Computed values

VZr2TaSi4 (Pmmm), at 12 GPa
functional: DFT (PBEsol)
density of states within about 0.2 eV of the Fermi energy: 0.464 states/eV per atom